Computed values

| compound | case | functional | remark | energy change on moving the solute from a substitutional site in bulk RuAl to the segregation site [eV] |
|---|---|---|---|---|
| P substituting for Ru at the coincidence interface of RuAl(110) with O-terminated α-quartz SiO2(0001) | substituting on the most compressed Ru site, one solute atom per 1.26 nm², matched at 10:6 surface cells, rotated by 0°, SiO2 strained by 1.1% and -1% | r²SCAN | not checked against measurements; an idealized interface, with no sites tried inside the SiO2; the partner has distorted; may not be fully relaxed; the host has moments that may be an artifact; the interface was relaxed in a higher electronic state | -1.23 |